DFT results

crystal	space group	case	method	avg. distance from Se to its 2 NNs [Å]	avg. distance from Te to its 2 NNs [Å]
ordered SnTe₀.₂₅Se₀.₂₅S₁.₅	C2	1 + 1 superlattice	DFT (r2SCAN)	2.534	2.742